Simulation summary

r²SCAN gives cubic PtCoSi in F4̄3m, No. 216 (on the lattice of IrPtSi) an average nearest-neighbor distance of 2.444 Å and an average of the 4 shortest interatomic distances from the Co site of 2.444 Å. r²SCAN gives tetragonal Al₂InLi₃S₆ in I4̄, No. 82 (on the lattice of Li3InAl2Se6) an average nearest-neighbor distance of 2.413 Å and an average of the 4 shortest interatomic distances from the S site of 2.516 Å. r²SCAN gives orthorhombic In₂NiLaSi in Imm2, No. 44 (on the lattice of LaPdIn2Si) an average nearest-neighbor distance of 2.679 Å and an average of the 10 shortest interatomic distances from the Ni site of 2.955 Å. GGA-PBEsol predicts that Ga2AsSb in P3m1 (remark: doubtful) has an average nearest-neighbor distance of 2.506 Å.